DFT results

DFT (PBEsol) predicts that AlGaN₂ (space group #21) (under -1.5% of biaxial strain in the (110) plane ({100} on the underlying cubic axes)) has a calculated widest gap near the Fermi level of 2.849 eV and a calculated gap between filled and empty levels of 2.849 eV.
DFT (r2SCAN) predicts that a (101̄0)-oriented Mo₂Nb surface (space group #164) (3.9 Å film) has a density of states within about 0.2 eV of the Fermi level of 1.081 states/eV per atom.